{"formula": "Y2Ni12P7", "sg": "P-6", "case": "r2SCAN structure", "xc": "r2SCAN", "product ρλ of resistivity and mean free path (constant mean free path, along a) [×10⁻¹⁶ Ω m²]": 56.7, "product ρλ of resistivity and mean free path (constant mean free path, along c) [×10⁻¹⁶ Ω m²]": 13.8, "product ρλ of resistivity and mean free path (constant mean free path, from the conductivity's mean over directions) [×10⁻¹⁶ Ω m²]": 27.8}
{"formula": "MgCuSn", "sg": "F-43m", "case": "r2SCAN structure", "xc": "r2SCAN + SOC", "product ρλ of resistivity and mean free path (constant mean free path) [×10⁻¹⁶ Ω m²]": 10.9}
{"formula": "TaB", "sg": "Cmcm", "xc": "r2SCAN + SOC", "remark": "not checked against measurements", "product ρλ of resistivity and mean free path (constant mean free path, along a) [×10⁻¹⁶ Ω m²]": 22.1, "product ρλ of resistivity and mean free path (constant mean free path, along b) [×10⁻¹⁶ Ω m²]": 15.2, "product ρλ of resistivity and mean free path (constant mean free path, along c) [×10⁻¹⁶ Ω m²]": 14.9, "product ρλ of resistivity and mean free path (constant mean free path, averaged over directions) [×10⁻¹⁶ Ω m²]": 16.8}
{"formula": "trigonal Li₁₃Sn₅", "sg": "P3̄m1", "case": "structure optimized with r2SCAN", "xc": "r2SCAN", "product ρλ of resistivity and mean free path (constant mean free path, along a) [×10⁻¹⁶ Ω m²]": 21.0, "product ρλ of resistivity and mean free path (constant mean free path, along c) [×10⁻¹⁶ Ω m²]": 45.0, "product ρλ of resistivity and mean free path (constant mean free path, from the conductivity's mean over directions) [×10⁻¹⁶ Ω m²]": 25.5}
{"formula": "orthorhombic LuNiGa", "sg": "Pnma", "case": "r2SCAN-relaxed structure, b < a < c", "xc": "LAK", "product ρλ of resistivity and mean free path (constant mean free path, along a) [×10⁻¹⁶ Ω m²]": 13.5, "product ρλ of resistivity and mean free path (constant mean free path, along b) [×10⁻¹⁶ Ω m²]": 11.0, "product ρλ of resistivity and mean free path (constant mean free path, along c) [×10⁻¹⁶ Ω m²]": 26.3, "product ρλ of resistivity and mean free path (constant mean free path, from the conductivity's mean over directions) [×10⁻¹⁶ Ω m²]": 14.8}
{"formula": "LaAuAl", "sg": "Pnma", "case": "r2SCAN structure, axes b < c < a", "xc": "r2SCAN", "product ρλ of resistivity and mean free path (constant mean free path, along a) [×10⁻¹⁶ Ω m²]": 16.8, "product ρλ of resistivity and mean free path (constant mean free path, along b) [×10⁻¹⁶ Ω m²]": 17.2, "product ρλ of resistivity and mean free path (constant mean free path, along c) [×10⁻¹⁶ Ω m²]": 21.0, "product ρλ of resistivity and mean free path (constant mean free path, from the conductivity's mean over directions) [×10⁻¹⁶ Ω m²]": 18.2}
{"formula": "CaCu2Si2", "sg": "I4/mmm", "xc": "LAK", "remark": "not checked against measurements", "product ρλ of resistivity and mean free path (constant mean free path, along a) [×10⁻¹⁶ Ω m²]": 14.1, "product ρλ of resistivity and mean free path (constant mean free path, along c) [×10⁻¹⁶ Ω m²]": 10.1, "product ρλ of resistivity and mean free path (constant mean free path, averaged over directions) [×10⁻¹⁶ Ω m²]": 12.4}
{"formula": "AuCu3-type ScIn₃", "case": "structure optimized with r2SCAN", "xc": "LAK", "product ρλ of resistivity and mean free path (constant mean free path) [×10⁻¹⁶ Ω m²]": 12.0}
{"formula": "TiNiSi-type LaPtSn", "sg": "Pnma", "case": "r2SCAN-relaxed structure, b < a < c", "xc": "r2SCAN", "product ρλ of resistivity and mean free path (constant mean free path, along a) [×10⁻¹⁶ Ω m²]": 28.9, "product ρλ of resistivity and mean free path (constant mean free path, along b) [×10⁻¹⁶ Ω m²]": 13.2, "product ρλ of resistivity and mean free path (constant mean free path, along c) [×10⁻¹⁶ Ω m²]": 28.3, "product ρλ of resistivity and mean free path (constant mean free path, from the conductivity's mean over directions) [×10⁻¹⁶ Ω m²]": 20.6}
{"formula": "hexagonal Hf₃Cu₄Ge₂", "sg": "P6̄2m", "case": "structure optimized with r2SCAN", "xc": "r2SCAN + SOC", "product ρλ of resistivity and mean free path (constant mean free path, along a) [×10⁻¹⁶ Ω m²]": 29.3, "product ρλ of resistivity and mean free path (constant mean free path, along c) [×10⁻¹⁶ Ω m²]": 31.2, "product ρλ of resistivity and mean free path (constant mean free path, from the conductivity's mean over directions) [×10⁻¹⁶ Ω m²]": 29.9}
{"formula": "hexagonal Nb₃Te₄", "sg": "P6₃/m", "case": "structure optimized with r2SCAN", "xc": "HSE06", "remark": "without dispersion, so weakly bound layers or chains may lie too far apart", "product ρλ of resistivity and mean free path (constant mean free path, along a) [×10⁻¹⁶ Ω m²]": 503, "product ρλ of resistivity and mean free path (constant mean free path, along c) [×10⁻¹⁶ Ω m²]": 17.8, "product ρλ of resistivity and mean free path (constant mean free path, from the conductivity's mean over directions) [×10⁻¹⁶ Ω m²]": 49.9}
{"formula": "tetragonal Ti₂ReB₂", "sg": "P4/mbm", "case": "structure optimized with r2SCAN", "xc": "r2SCAN + SOC", "product ρλ of resistivity and mean free path (constant mean free path, along a) [×10⁻¹⁶ Ω m²]": 30.0, "product ρλ of resistivity and mean free path (constant mean free path, along c) [×10⁻¹⁶ Ω m²]": 11.0, "product ρλ of resistivity and mean free path (constant mean free path, from the conductivity's mean over directions) [×10⁻¹⁶ Ω m²]": 19.1}